Computed values

| compound | system | theory | remark | core-level Si 2p binding-energy shift (relative to the same atom without the defect) [eV] |
|---|---|---|---|---|
| (001)Si/SiO₂ structure (model no. 3) | Si atom (bonded to 1 F at 1.59 Å, 2 O at 1.62 to 1.63 Å and 1 Si at 2.28 Å; bonded to the added F; 0.4 Å into the amorphous SiO2 from the interface) at a regular Si-Si bond with added 2 F (charge 0; 0.6 Å into the Si from the interface) in a stack | r²SCAN ΔSCF on HSE06 geometries | atoms' shifts narrowly missed their lab check; one small model of the interface; atoms move off their sites; the frozen core made Si's shifts 12% too large in test molecules | 1.26 |